Computed values

A two-dimensional (2D) nanosheet of ordered HfVS2Te0.5Se1.5 was studied in r²SCAN, where its magnetic moment equals 0.19 Bohr magnetons per atom.
Within HSE12, a (100) slab of CuBiO3 (approximately 10 Å thick, indexed in the ordered unit cell, with P on the outermost Bi sites) is found to have a magnetic moment of 0.13 Bohr magnetons per atom.
FeNiCu2 (P4mm) was studied in r²SCAN, where its magnetic moment equals 0.86 Bohr magnetons per atom.
Within HSE06, a (110)-oriented surface of SrCuMnSe3 (Cmcm) (d_slab = 7.5 Å) is found to have a magnetic moment of 0.67 Bohr magnetons per atom.
Within OFR2, PrRu2P2 (I4/mmm) is found to have a magnetic moment of 0.44 Bohr magnetons per atom.
Within HISS, a (010)-oriented surface of BaCuCrTe3 (P21/m) (d_slab = 10.5 Å) is found to have a magnetic moment of 0.50 Bohr magnetons per atom.
A (001)-oriented surface of Ni2PtF8 (C2/m) (d_slab = 12.5 Å) was studied in r²SCAN (remark: not the ground state), where its magnetic moment equals 0.36 Bohr magnetons per atom.
Within r²SCAN, a (100)-oriented surface of KMnF3 (P21/m) (d_slab = 8.8 Å) (remark: not the ground state) is found to have a magnetic moment of 1.00 Bohr magnetons per atom.